Li10Se4S in R-3m was studied in r2SCAN, where its electron effective mass for density of states calculations equals 0.82 m0, its NC (300 K) equals 1.9e+19 cm⁻³, its energy of the next conduction band above the lowest one equals 0.59 eV, its mh equals 1.5 m0, its mdh* equals 2.7 m0 and its effective DOS Nv (T = 300 K) equals 1.1e+20 cm⁻³. Within r2SCAN, HP2-silicon disulfide is found to have an electron effective mass for density of states calculations of 1.8 m0, a NC (300 K) of 6e+19 cm⁻³, an energy of the next conduction band above the lowest one of 0.00 eV, a mh of 4.0 m0, a mdh* of 6.7 m0 and an effective DOS Nv (T = 300 K) of 4.3e+20 cm⁻³. Au3LiCs2F12 in R-3 was studied in r2SCAN, where its electron effective mass for density of states calculations equals 21 m0, its NC (300 K) equals 2.3e+21 cm⁻³, its energy of the next conduction band above the lowest one equals 0.00 eV, its mh equals 4.6 m0, its mdh* equals 11 m0 and its effective DOS Nv (T = 300 K) equals 8.6e+20 cm⁻³. scheelite lithium lutetium fluoride was studied in r2SCAN, where its electron effective mass for density of states calculations equals 0.57 m0, its NC (300 K) equals 1.1e+19 cm⁻³, its energy of the next conduction band above the lowest one equals 0.83 eV and its energy offset between the first and second valence bands equals 0.00 eV. Within r2SCAN, Tl2Ba(CO3)2 in R-3m is found to have an electron effective mass for density of states calculations of 0.78 m0, a NC (300 K) of 1.7e+19 cm⁻³, an energy of the next conduction band above the lowest one of 1.18 eV, a mh of 4.0 m0, a mdh* of 5.0 m0 and an effective DOS Nv (T = 300 K) of 2.8e+20 cm⁻³. Within r2SCAN+rVV10, RbNaLaBr5 in C2/c is found to have an electron effective mass for density of states calculations of 40 m0, a NC (300 K) of 6.4e+21 cm⁻³, an energy of the next conduction band above the lowest one of 0.00 eV, a mh of 3.0 m0, a mdh* of 4.5 m0 and an effective DOS Nv (T = 300 K) of 2.4e+20 cm⁻³. Within r2SCAN+rVV10, ZrY2Rb2Se6 in C2/m is found to have an electron effective mass for density of states calculations of 1.2 m0, a NC (300 K) of 3.3e+19 cm⁻³, an energy of the next conduction band above the lowest one of 0.25 eV, a mh of 0.68 m0, a mdh* of 1.5 m0 and an effective DOS Nv (T = 300 K) of 4.8e+19 cm⁻³. IrBa2KO4 in I4/mmm was studied in r2SCAN, where its electron effective mass for density of states calculations equals 11 m0, its NC (300 K) equals 9.3e+20 cm⁻³, its energy of the next same-spin conduction band above the lowest conduction band equals 0.09 eV, its mh equals 7.4 m0, its mdh* equals 5.5 m0 and its effective DOS Nv (T = 300 K) equals 3.2e+20 cm⁻³. Within r2SCAN+U, UCaNa2F8 in I-4m2 is found to have an electron effective mass for density of states calculations of 29 m0, a NC (300 K) of 3.8e+21 cm⁻³, an energy of the next same-spin conduction band above the lowest conduction band of 0.00 eV, a spin splitting between the conduction band edges of 1.07 eV, a mdh* of 25 m0 and an effective DOS Nv (T = 300 K) of 3.1e+21 cm⁻³. Within r2SCAN+rVV10, Ta2Se3S6 in P-1 is found to have an electron effective mass for density of states calculations of 1.8 m0, a NC (300 K) of 6e+19 cm⁻³, an energy of the next conduction band above the lowest one of 0.03 eV, a mh of 1.6 m0, a mdh* of 2.9 m0 and an effective DOS Nv (T = 300 K) of 1.2e+20 cm⁻³. MgYCsCl6 in P312 was studied in r2SCAN+rVV10, where its electron effective mass for density of states calculations equals 6.7 m0, its NC (300 K) equals 4.3e+20 cm⁻³, its energy of the next conduction band above the lowest one equals 0.11 eV, its mh equals 6.0 m0, its mdh* equals 13 m0 and its effective DOS Nv (T = 300 K) equals 1.1e+21 cm⁻³. Within r2SCAN, Cs3PbCd2F9 in P-3m1 is found to have an electron effective mass for density of states calculations of 0.57 m0, a NC (300 K) of 1.1e+19 cm⁻³, an energy of the next conduction band above the lowest one of 1.31 eV, a mh of 1.2 m0, a mdh* of 1.9 m0 and an effective DOS Nv (T = 300 K) of 6.5e+19 cm⁻³. Within r2SCAN, SnZn3Na2P4 in Cm is found to have an electron effective mass for density of states calculations of 0.25 m0, a NC (300 K) of 3.1e+18 cm⁻³, an energy of the next conduction band above the lowest one of 1.08 eV, a mh of 0.44 m0, a mdh* of 0.84 m0 and an effective DOS Nv (T = 300 K) of 1.9e+19 cm⁻³. Within r2SCAN+rVV10, BiNaRb2 in P63/mmc is found to have an electron effective mass for density of states calculations of 0.11 m0, a NC (300 K) of 8.6e+17 cm⁻³, an energy of the next conduction band above the lowest one of 1.66 eV, a mh of 2.0 m0, a mdh* of 3.2 m0 and an effective DOS Nv (T = 300 K) of 1.4e+20 cm⁻³. Within r2SCAN+rVV10, C10H16O5 in P21 is found to have an electron effective mass for density of states calculations of 14 m0, a NC (300 K) of 1.3e+21 cm⁻³, an energy of the next conduction band above the lowest one of 0.00 eV, a mh of 19 m0, a mdh* of 12 m0 and an effective DOS Nv (T = 300 K) of 1e+21 cm⁻³. Within r2SCAN+rVV10, Gd2(C3H2O6)3·6H2O in R32 is found to have an electron effective mass for density of states calculations of 6.3 m0, a NC (300 K) of 4e+20 cm⁻³, an energy of the next same-spin conduction band above the lowest conduction band of 0.01 eV, a spin splitting between the conduction band edges of 0.13 eV, a mh of 3.5 m0 and a mdh* of 4.4 m0. CrTlNaO4 in P21/m was studied in r2SCAN, where its electron effective mass for density of states calculations equals 6.5 m0, its NC (300 K) equals 4.2e+20 cm⁻³, its energy of the next conduction band above the lowest one equals 0.00 eV, its mh equals 1.6 m0, its mdh* equals 2.7 m0 and its effective DOS Nv (T = 300 K) equals 1.1e+20 cm⁻³. CuCeTlS3 in Cmcm was studied in r2SCAN, where its electron effective mass for density of states calculations equals 21 m0, its NC (300 K) equals 2.4e+21 cm⁻³, its energy of the next conduction band above the lowest one equals 0.00 eV, its mh equals 2.0 m0, its mdh* equals 3.9 m0 and its effective DOS Nv (T = 300 K) equals 2e+20 cm⁻³. ZrNaRbS3 in C2/c was studied in r2SCAN+rVV10, where its electron effective mass for density of states calculations equals 3.0 m0, its NC (300 K) equals 1.3e+20 cm⁻³, its energy of the next conduction band above the lowest one equals 0.55 eV, its mh equals 1.1 m0, its mdh* equals 1.1 m0 and its effective DOS Nv (T = 300 K) equals 2.9e+19 cm⁻³. C11H13N5 in P-1 was studied in r2SCAN+rVV10, where its electron effective mass for density of states calculations equals 10 m0, its NC (300 K) equals 8.4e+20 cm⁻³, its energy of the next conduction band above the lowest one equals 0.01 eV, its mdh* equals 17 m0, its effective DOS Nv (T = 300 K) equals 1.7e+21 cm⁻³ and its energy offset between the first and second valence bands equals 0.03 eV. Within r2SCAN+rVV10, BaLaAuSe3 in P21/m is found to have an electron effective mass for density of states calculations of 0.56 m0, a NC (300 K) of 1.1e+19 cm⁻³, an energy of the next conduction band above the lowest one of 0.10 eV, a mh of 1.0 m0, a mdh* of 2.9 m0 and an effective DOS Nv (T = 300 K) of 1.2e+20 cm⁻³. Within r2SCAN+rVV10, AgLaSrS3 in C2/m is found to have an electron effective mass for density of states calculations of 0.54 m0, a NC (300 K) of 9.9e+18 cm⁻³, an energy of the next conduction band above the lowest one of 0.59 eV, a mh of 0.70 m0, a mdh* of 1.6 m0 and an effective DOS Nv (T = 300 K) of 4.9e+19 cm⁻³. Cu2Ag2TeO6 in C2/m was studied in r2SCAN, where its electron effective mass for density of states calculations equals 6.8 m0, its NC (300 K) equals 4.4e+20 cm⁻³, its energy of the next same-spin conduction band above the lowest conduction band equals 0.10 eV, its mh equals 2.0 m0, its mdh* equals 2.3 m0 and its effective DOS Nv (T = 300 K) equals 8.8e+19 cm⁻³. Within r2SCAN+rVV10, MgHgZn2Se4 in I-42m is found to have an electron effective mass for density of states calculations of 0.13 m0, a NC (300 K) of 1.2e+18 cm⁻³, an energy of the next conduction band above the lowest one of 1.92 eV, a mh of 0.72 m0, a mdh* of 1.6 m0 and an effective DOS Nv (T = 300 K) of 5.3e+19 cm⁻³.